compound & space group & case & theory & remark & result \\
\hline
wurtzite AlN & P63mc & interstitial C, charge 0, spin 1, about Cs symmetry, nucleus: Al with 4 N at 1.87 to 1.90 Å, 4.59 Å from the atom with the most spin, mean of 2 alike & DD-PBE0 on HSE06 geometries & the ground state is unsure & e²qQ/h of ²⁷Al 2.42 MHz; Voronoi spin population of the atom 0.004 electrons \\
alpha-aluminum oxide & - & complex of substitutional N on the O site and substitutional N on the O site, charge +1, spin 1/2, about C1 symmetry, nucleus: Al with 5 O at 1.84 to 1.99 Å and 1 N at 1.93 Å, 1.93 Å from the atom with the most spin & HSE06 & the sign means little, as η is near 1 & e²qQ/h of ²⁷Al -4.77 MHz; asymmetry parameter of the electric-field-gradient (EFG) tensor 0.94 \\